DFT results

compound, symmetry, system, functional, remark, result
Rh2ThSi2, #139, "(100) surface plane, film thickness 8.1 Å", r2SCAN+SOC, doubtful: it includes the strain energy of another functional's geometry, surface energy 1.86 J/m2
barium iron niobate, #123, "F_O (next to 2 Fe), 16.7% F doping", PBE, not the ground state, density of states within about 0.4 eV of the Fermi level 0.298 states/eV per atom; spin polarisation near the Fermi level -58.28 %; net spin moment of the cell 3.928 μB; largest spin moment on one atom 3.439 μB